Q: What does DFT (r2SCAN) give for hafnium substituting for beryllium in wurtzite BeO in P6₃mc, no. 186 (remark: the spin is unsure)?
A: The local moment on the Hf atom (charge +1, in its PAW sphere) is 0.68 μB, the local moment on the Hf atom (charge 0, in its PAW sphere) is 1.23 μB, the local moment on the Hf atom (charge -1, in its PAW sphere) is 0.57 μB and the local moment on the Hf atom (charge -3, in its PAW sphere) is 0.40 μB.